Computed values

crystal  symmetry  functional  result
RhGeTe3  R-3  r2SCAN+rVV10  electrons per atom (filled shells, Rh 4d) 8.3; band centre from the valence band top (filled shells, Rh 4d) -2.63 eV; electrons per atom (filled shells, Ge 4s) 1.4; band centre from the valence band top (filled shells, Ge 4s) -9.18 eV; electrons per atom (filled shells, Ge 4p) 2.6; electrons per atom (filled shells, Te 5s) 1.8
Rb3Sr2TaO6  C2/m  r2SCAN shifted to the HSE06 gap  refractive index at 589 nm (perpendicular to the ab plane) 1.85; refractive index at 589 nm (along a) 1.88; refractive index at 589 nm (along b) 1.88
trigonal PbMgNpO6 (lead magnesium neptunium oxide)  P-31c  HSE  computed band gap 2.62 eV
tetragonal Ba2Pd5P (barium palladium phosphide)  I4mm  r²SCAN  mean Bader basin volume (Ba) 25.8 Å³; mean Bader basin volume (Pd) 22.3 Å³; mean Bader basin volume (P) 16.6 Å³
Ti2NbCu2Zn2  C2/m  r²SCAN  quadrupole coupling size (Nb) 13.7 MHz; highest NQR line (Nb) 2.12 MHz; field gradient Vzz (Cu) 2.08 ×10²¹ V/m²; field gradient's asymmetry (Cu) 0.54; quadrupole coupling size (Cu) 11.1 MHz; highest NQR line (Cu) 5.79 MHz
orthorhombic intermetallic DyNiIn2  Cmcm  r²SCAN  absorption of a small sphere in water (400 to 700 nm) 15 μm²/μm³; absorption of a small sphere in water (700 to 1350 nm) 5.2 μm²/μm³
cubic intermetallic Er3Ni6Al2  Im-3m  r²SCAN  formation energy -0.59 eV per atom
tetragonal Ag4NiF6 (silver nickel fluoride)  P4/mnc  r2SCAN+U  energy above hull 51 meV/atom; density 6.60 g/cm³
cubic intermetallic V2IrAl  F-43m  r²SCAN  magnetic moment 0.50 μB per atom
tetragonal intermetallic MnNi8  I4/mmm  r²SCAN  mean Bader charge (Mn) 0.69 e; mean Bader charge (Ni) -0.09 e
V6MnGa  Amm2  r²SCAN  nearest neighbours (V–V) 2.51 Å; nearest neighbours (V–Mn) 2.55 Å; nearest neighbours (V–Ga) 2.58 Å
beta-hafnium tetrafluoride  -  r²SCAN  mean Bader basin volume (Hf) 9.2 Å³; mean Bader basin volume (F) 12.5 Å³
SrMgP2O7  P21/c  r2SCAN+SOC  r2SCAN gap with the coupling 6.26 eV
Cs8P2S  Immm  r2SCAN+rVV10  electron density of states mass 0.39 m_e; effective density of conduction states at 300 K 6.2e+18 per cm³; distance to the next conduction band 0.67 eV; hole mass 1.5 m_e; hole density of states mass 2.6 m_e; effective density of valence states at 300 K 1e+20 per cm³
Co2MnGa  P4/mmm  r²SCAN  states at the Fermi level per eV per atom of its element (Co 3d) 0.82; states at the Fermi level per eV per atom of its element (Mn 3d) 0.53; states at the Fermi level per eV per atom of its element (Ga 4s) 0.042; states at the Fermi level per eV per atom of its element (Ga 4p) 0.16
double perovskite Sr2MgOsO6  -  r²SCAN  Curie temperature 189 K; mean field temperature 273 K; Curie Weiss temperature 273 K; magnon bandwidth 123 meV
trigonal AgPd2Te3 (silver palladium telluride)  P-3m1  HSE  computed band gap 0.00 eV
monoclinic intermetallic MnNi2Zn2  C2/m  r²SCAN  log moment slope with log volume 0.53; hydrostatic bulk modulus 146 GPa
hexagonal Na3Ca3AlP4 (sodium calcium aluminum phosphide)  P63mc  r²SCAN  bulk modulus 45 GPa
γ-GeTe  Pnma  r2SCAN+rVV10  field gradient Vzz (Ge) 1.04 ×10²¹ V/m²; field gradient's asymmetry (Ge) 0.83; quadrupole coupling size (Ge) 4.95 MHz; highest NQR line (Ge) 0.777 MHz; field gradient Vzz (Te) -4.35 ×10²¹ V/m²; field gradient's asymmetry (Te) 0.02
tetragonal intermetallic TiZn2Ga  P4/mmm  r²SCAN  formation energy -0.37 eV per atom
tetragonal GdPd2O4 (gadolinium palladium oxide)  I41/a  r²SCAN  magnetic moment 0.00 μB per atom
orthorhombic Y3GaC3 (yttrium gallium carbide)  Pmma  HSE  computed band gap 0.00 eV
Ti10GeBi6  P-31m  r²SCAN  plasma frequency 1.87 eV; rms Fermi velocity 1.99 ×10⁵ m/s; resistivity times mean free path 31.5 ×10⁻¹⁶ Ω m²; lowest plasma frequency 1.63 eV; highest plasma frequency 2.27 eV; resistivity times mean free path along best axis 23.5 ×10⁻¹⁶ Ω m²